First-principles data

At the PBEsol level, Mg migration by the interstitial mechanism in 4H-SiC [P63mc] (path: the lowest for long-range travel within one plane, charge +2) (remark: not checked against measurements) shows a lowest principal value of the migration dipole tensor, P_saddle − ⟨P_ground⟩ with the ground state averaged over its orientations (positive when it dilates the lattice) of -5.3 eV, an intermediate principal value of the saddle-point elastic dipole tensor relative to the orientation-averaged ground state (positive = expansive) of 0.0 eV and a largest eigenvalue of ΔPij = Pij(saddle) − ⟨Pij(ground state)⟩ averaged over orientations (positive for lattice expansion) of 21.5 eV.
At the PBEsol level, C_i migration in Mo (path: the lowest for long-range travel) (remark: this method missed its lab check) shows a lowest principal value of the migration dipole tensor, P_saddle − ⟨P_ground⟩ with the ground state averaged over its orientations (positive when it dilates the lattice) of -7.7 eV, an intermediate principal value of the saddle-point elastic dipole tensor relative to the orientation-averaged ground state (positive = expansive) of 6.3 eV and a largest eigenvalue of ΔPij = Pij(saddle) − ⟨Pij(ground state)⟩ averaged over orientations (positive for lattice expansion) of 6.3 eV.
At the r²SCAN level, Sn_i migration in β-Si3N4 (path: the lowest for long-range travel along one line, charge 0) (remark: not checked against measurements) shows a lowest principal value of the migration dipole tensor, P_saddle − ⟨P_ground⟩ with the ground state averaged over its orientations (positive when it dilates the lattice) of -2.0 eV, an intermediate principal value of the saddle-point elastic dipole tensor relative to the orientation-averaged ground state (positive = expansive) of 0.1 eV and a largest eigenvalue of ΔPij = Pij(saddle) − ⟨Pij(ground state)⟩ averaged over orientations (positive for lattice expansion) of 0.1 eV.
According to r²SCAN, N_i migration in α-Ti [P6_3/mmc, no. 194] (path: the lowest for long-range travel) (remark: the same calculation in PBEsol missed its lab check) has a lowest principal value of the migration dipole tensor, P_saddle − ⟨P_ground⟩ with the ground state averaged over its orientations (positive when it dilates the lattice) of -4.7 eV, an intermediate principal value of the saddle-point elastic dipole tensor relative to the orientation-averaged ground state (positive = expansive) of -1.0 eV and a largest eigenvalue of ΔPij = Pij(saddle) − ⟨Pij(ground state)⟩ averaged over orientations (positive for lattice expansion) of 8.6 eV.
At the RPBE level, F_i migration in C54 TiSi2 [Fddd, no. 70] (path: the lowest for long-range travel along one line) (remark: a rival form or path lies close; not checked against measurements) shows a lowest principal value of the migration dipole tensor, P_saddle − ⟨P_ground⟩ with the ground state averaged over its orientations (positive when it dilates the lattice) of -5.3 eV, an intermediate principal value of the saddle-point elastic dipole tensor relative to the orientation-averaged ground state (positive = expansive) of 2.0 eV and a largest eigenvalue of ΔPij = Pij(saddle) − ⟨Pij(ground state)⟩ averaged over orientations (positive for lattice expansion) of 3.4 eV.
According to r²SCAN, Al migration by the interstitial mechanism in CuAu-I ordered InGaAs2 [P-4m2] (an ordered alloy, path: the lowest for long-range travel within one plane, charge +3) (remark: not checked against measurements) has a lowest principal value of the migration dipole tensor, P_saddle − ⟨P_ground⟩ with the ground state averaged over its orientations (positive when it dilates the lattice) of -3.5 eV, an intermediate principal value of the saddle-point elastic dipole tensor relative to the orientation-averaged ground state (positive = expansive) of -2.5 eV and a largest eigenvalue of ΔPij = Pij(saddle) − ⟨Pij(ground state)⟩ averaged over orientations (positive for lattice expansion) of -2.2 eV.
According to PBEsol, migration of the Ti_W–V_W pair in W (path: the lowest for long-range travel) (remark: a rival form or path lies close; this method missed its lab check) has a lowest principal value of the migration dipole tensor, P_saddle − ⟨P_ground⟩ with the ground state averaged over its orientations (positive when it dilates the lattice) of -4.3 eV, an intermediate principal value of the saddle-point elastic dipole tensor relative to the orientation-averaged ground state (positive = expansive) of 5.1 eV and a largest eigenvalue of ΔPij = Pij(saddle) − ⟨Pij(ground state)⟩ averaged over orientations (positive for lattice expansion) of 5.3 eV.
At the r²SCAN level, migration of the Pd_Ag–V_Ag pair in Ag (path: the lowest for long-range travel) (remark: a rival form or path lies close; the same calculation in PBEsol missed its lab check) shows a lowest principal value of the migration dipole tensor, P_saddle − ⟨P_ground⟩ with the ground state averaged over its orientations (positive when it dilates the lattice) of 0.3 eV, an intermediate principal value of the saddle-point elastic dipole tensor relative to the orientation-averaged ground state (positive = expansive) of 0.3 eV and a largest eigenvalue of ΔPij = Pij(saddle) − ⟨Pij(ground state)⟩ averaged over orientations (positive for lattice expansion) of 5.9 eV.
At the HSE06 level, Na_i migration in ZnO (path: the lowest for long-range travel within one plane, charge +1) (remark: a rival form or path lies close; not checked against measurements) shows a lowest principal value of the migration dipole tensor, P_saddle − ⟨P_ground⟩ with the ground state averaged over its orientations (positive when it dilates the lattice) of 1.4 eV, an intermediate principal value of the saddle-point elastic dipole tensor relative to the orientation-averaged ground state (positive = expansive) of 1.6 eV and a largest eigenvalue of ΔPij = Pij(saddle) − ⟨Pij(ground state)⟩ averaged over orientations (positive for lattice expansion) of 11.3 eV.
According to r²SCAN, Mo migration by the interstitial mechanism in wurtzite AlN [P63mc] (path: the lowest for long-range travel within one plane, charge +2) (remark: the supercell may bias an open shell's anisotropy; not checked against measurements) has a lowest principal value of the migration dipole tensor, P_saddle − ⟨P_ground⟩ with the ground state averaged over its orientations (positive when it dilates the lattice) of -7.2 eV, an intermediate principal value of the saddle-point elastic dipole tensor relative to the orientation-averaged ground state (positive = expansive) of 0.6 eV and a largest eigenvalue of ΔPij = Pij(saddle) − ⟨Pij(ground state)⟩ averaged over orientations (positive for lattice expansion) of 7.5 eV.
At the PBEsol level, W migration by the interstitial mechanism in monoclinic ZrO2 [P21/c] (path: the lowest for long-range travel along one line, charge +2) (remark: a rival form or path lies close; not checked against measurements) shows a lowest principal value of the migration dipole tensor, P_saddle − ⟨P_ground⟩ with the ground state averaged over its orientations (positive when it dilates the lattice) of 0.2 eV, an intermediate principal value of the saddle-point elastic dipole tensor relative to the orientation-averaged ground state (positive = expansive) of 11.1 eV and a largest eigenvalue of ΔPij = Pij(saddle) − ⟨Pij(ground state)⟩ averaged over orientations (positive for lattice expansion) of 14.3 eV.
According to PBEsol, Cu_i migration in ZrSiO4 [I4_1/amd, no. 141] (path: the lowest for long-range travel along one line, charge +1) (remark: not checked against measurements) has a lowest principal value of the migration dipole tensor, P_saddle − ⟨P_ground⟩ with the ground state averaged over its orientations (positive when it dilates the lattice) of -0.2 eV, an intermediate principal value of the saddle-point elastic dipole tensor relative to the orientation-averaged ground state (positive = expansive) of 0.6 eV and a largest eigenvalue of ΔPij = Pij(saddle) − ⟨Pij(ground state)⟩ averaged over orientations (positive for lattice expansion) of 0.8 eV.
At the HSE06 level, B migration by the interstitial mechanism in β-Ga2O3 [C2/m] (path: the lowest for long-range travel along one line, charge +3) (remark: a rival form or path lies close; not checked against measurements) shows a lowest principal value of the migration dipole tensor, P_saddle − ⟨P_ground⟩ with the ground state averaged over its orientations (positive when it dilates the lattice) of -6.3 eV, an intermediate principal value of the saddle-point elastic dipole tensor relative to the orientation-averaged ground state (positive = expansive) of 1.7 eV and a largest eigenvalue of ΔPij = Pij(saddle) − ⟨Pij(ground state)⟩ averaged over orientations (positive for lattice expansion) of 4.5 eV.
At the RPBE level, F_i migration in hcp Co (path: the lowest for long-range travel) (remark: a rival form or path lies close; this method missed its lab check) shows a lowest principal value of the migration dipole tensor, P_saddle − ⟨P_ground⟩ with the ground state averaged over its orientations (positive when it dilates the lattice) of -3.1 eV, an intermediate principal value of the saddle-point elastic dipole tensor relative to the orientation-averaged ground state (positive = expansive) of 0.7 eV and a largest eigenvalue of ΔPij = Pij(saddle) − ⟨Pij(ground state)⟩ averaged over orientations (positive for lattice expansion) of 2.3 eV.
At the HSE06 level, W_i migration in GaN (path: the lowest for long-range travel within one plane, charge +2) (remark: a rival form or path lies close; the supercell may bias an open shell's anisotropy; not checked against measurements) shows a lowest principal value of the migration dipole tensor, P_saddle − ⟨P_ground⟩ with the ground state averaged over its orientations (positive when it dilates the lattice) of -10.5 eV, an intermediate principal value of the saddle-point elastic dipole tensor relative to the orientation-averaged ground state (positive = expansive) of 3.2 eV and a largest eigenvalue of ΔPij = Pij(saddle) − ⟨Pij(ground state)⟩ averaged over orientations (positive for lattice expansion) of 9.0 eV.
According to PBEsol, H migration by the interstitial mechanism in zinc-blende InP [F-43m] (path: the lowest for long-range travel, charge +1) (remark: the same calculation in r2SCAN missed its lab check) has a lowest principal value of the migration dipole tensor, P_saddle − ⟨P_ground⟩ with the ground state averaged over its orientations (positive when it dilates the lattice) of -8.3 eV, an intermediate principal value of the saddle-point elastic dipole tensor relative to the orientation-averaged ground state (positive = expansive) of -2.0 eV and a largest eigenvalue of ΔPij = Pij(saddle) − ⟨Pij(ground state)⟩ averaged over orientations (positive for lattice expansion) of -1.5 eV.